Computed values

compound; space group; case; functional; remark; result
TiAu4; I4/m, no. 87; -; EAM (force field); -; lowest ω_opt(Γ) (< 0 if imaginary) 71.22 cm⁻¹
hexagonal boron nitride; -; +2.4% shear strain between [11-20] and [0001]; rVV10; -; lowest ω_opt(Γ) (< 0 if imaginary) 46.10 cm⁻¹
YGaAl2N4; Pmm2, no. 25; -; hybrid DFT (HSE06); -; lowest ω_opt(Γ) (< 0 if imaginary) 131.3 cm⁻¹
MgAg2SiSe4; I-4, no. 82; -; DFT-PBEsol; -; lowest ω_opt(Γ) (< 0 if imaginary) 19.08 cm⁻¹
LaY3Fe4C4; I4mm, no. 107; -; DFT-PBEsol; -; lowest ω_opt(Γ) (< 0 if imaginary) 89.32 cm⁻¹
BaGa3Cd; I4mm, no. 107; -; PET-OMAD-S (machine-learned potential); -; lowest ω_opt(Γ) (< 0 if imaginary) 45.56 cm⁻¹
IrGa2; Fm-3m, no. 225; -; DFT-PBEsol; -; "lowest ω_opt(Γ) (< 0 if imaginary) 170.3 cm⁻¹; EPC constant λ 0.679; electron MFP at room temperature 7.546 nm"
FeAl; Imma; at 4 GPa; DFT (r2SCAN); doubtful: the cells may differ in a second way, such as a distortion that only some of them made, so their differences needn't come from the stated change; lowest ω_opt(Γ) (< 0 if imaginary) 102.1 cm⁻¹
Mg3Cu2Sn; P4/mmm, no. 123; -; DFT-PBEsol; -; lowest ω_opt(Γ) (< 0 if imaginary) 52.66 cm⁻¹
RuPtGaAl; F-43m, no. 216; -; vdW-DF; -; lowest ω_opt(Γ) (< 0 if imaginary) 136.6 cm⁻¹
zinc-blende cadmium sulfide; F-43m, no. 216; +1.6% uniaxial strain along [111]; DFT (LDA); -; lowest ω_opt(Γ) (< 0 if imaginary) 242.8 cm⁻¹
Cu2HgO4; I41/amd, no. 141; -; DFT (r2SCAN); -; "lowest ω_opt(Γ) (< 0 if imaginary) 15.07 cm⁻¹; average κ_L at room temperature 6.690 W m⁻¹ K⁻¹; lattice contribution to the thermal conductivity normal to the c axis at room temperature 9.890 W m⁻¹ K⁻¹; direction-averaged lattice contribution to the thermal conductivity at room temperature with every element isotopically pure 6.830 W m⁻¹ K⁻¹"